Ga-substituted rutile TiO2 (8-f.u. supercell, 2 Ga_Ti, 1 oxygen vacancy), (001) film, biaxial strain ε = 0%, minimum-energy configuration among those sampled, Cm space group, ideal rutile coordinates with a ≤ b by PBEsol on r2SCAN+rVV10 geometries (remark: not checked against measurements) → mean Born effective charge of Ga along a 3.22 e, mean Born effective charge of Ga along b 3.22 e, mean Born effective charge of Ga along c 3.99 e, mean Born effective charge of Ti along a 5.80 e, mean Born effective charge of Ti along b 5.80 e, mean Born effective charge of Ti along c 6.64 e
Ga-doped SrTiO3 perovskite with 1 Ga on Ti sites and 1 interstitial hydrogen per 8 f.u., Pm-symmetry configuration, lowest in energy of those found, stress σ = 0, pseudocubic directions with c ≥ b ≥ a by PBEsol on r2SCAN+rVV10 geometries (remark: not checked against measurements; its symmetry isn't settled) → mean Born effective charge of Ga along a 4.23 e, mean Born effective charge of Ga along b 3.75 e, mean Born effective charge of Ga along c 4.36 e, mean Born effective charge of O along a -3.04 e, mean Born effective charge of O along b -2.93 e, mean Born effective charge of O along c -3.07 e